Calculated properties

Task: estimate the r2SCAN result for Hg1 Rb2 Se2 [Ibam].
Answer: formation energy from the elements -1.00 eV per atom

Q: What does r2SCAN+rVV10 give for Cu2 Sb2 Sr1 [P4/nmm]?
A: The net magnetization is 0.00 μB/atom.

Q: What does r2SCAN give for divanadium hydride [C222]?
A: The formation energy from the elements is -0.19 eV per atom.

Task: estimate the r2SCAN result for La2 O5 Se1 [Cmc2_1].
Answer: calculated min. direct gap 4.31 eV